| crystal | symmetry | system | theory | remark | result |
|---|---|---|---|---|---|
| ScRh2Si2(100) | I4/mmm, no. 139 | 7.9 Å thin film | GGA-PBEsol | - | surface energy 2.16 J/m² |
| Ti2NiAu | P4mm, no. 99 | - | GGA-PBEsol | - | density of states within about 0.2 eV of the Fermi level 0.765 states/eV per atom; mean Fermi velocity 2.767 10⁵ m/s; shear modulus (Hill average) 65.55 GPa; Young's modulus (Hill average) 173.2 GPa; elastic constant C11 208.8 GPa; elastic constant C12 135.5 GPa |
| BiSbSSe2 | P2/m, no. 10 | - | HISS | - | computed band gap 0.66 eV |
| Ni2Cu3Ag3Al2 | Pm | - | WC | - | formation energy 0.10 eV per atom |
| BaSr3S4 | Cmmm | neutral Ba-on-Sr antisite (site 2 of 2), 48-atom cell | HSE06 | - | computed widest gap near the Fermi level 3.281 eV; computed gap between filled and empty levels 3.281 eV |
| Hf3NbTi2C6 | C2/m, no. 12 | neutral Hf on the Ti site (Hf_Ti), 24 atoms per supercell | r²SCAN | - | density of states within about 0.4 eV of the Fermi level 0.177 states/eV per atom |
| InGa5Al2N8 | P-42m | Sn substituting for Ga (site 1 of 2), 1 in 10 | HSE06 | - | computed widest gap near the Fermi level 2.524 eV; computed gap between filled and empty levels 0.000 eV |
| A-site-ordered perovskite NaCu3V4O12 | - | substitutional Ni impurity at the Cu site (Ni_Cu), sublattice concentration 1/6 | r²SCAN | - | lattice constant a 7.224 Å; mean distance from the doped site to its 4 nearest neighbours 1.955 Å; change in volume per atom 0.680 % |
| RbNa2AsCl6 | R-3, no. 148 | - | r²SCAN | doubtful | hole mass (harmonic mean over directions) 6.495 m_e |
| Ag5Au2 | C2/m, no. 12 | - | GGA-PBEsol | - | lattice constant c 16.56 Å; density 13.24 g/cm³; mean distance to the nearest neighbour 2.850 Å; mean distance from Au to its 12 nearest neighbours 2.883 Å |
| Zr3Co2Ga4 | C2/m | - | GGA-PBEsol | - | volume 16.1 Å³ per atom |
| Si7C4Ge3 | P1, no. 1 | neutral C vacancy (V_C) (site 2 of 4), 28-atom host supercell, chemical potentials taken from the elemental phases | r²SCAN | - | formation energy 1.36 eV |
| Heusler HfPd2Sn | Fm-3m | (110) surface, 4.6 Å film | r²SCAN | - | surface energy 1.34 J/m² |
| BeCd3TeSe3 | R3m, no. 160 | - | HSE06 | - | bulk modulus 53 GPa |
| Bi2SSe2(001) | Pnma, no. 62 | 17.3 Å thin film | r²SCAN | - | electron affinity 4.23 eV |
| CsHSe | R3m | Sb substituting for Se, 1 in 16 | r²SCAN | - | net spin moment of the cell 1 μB |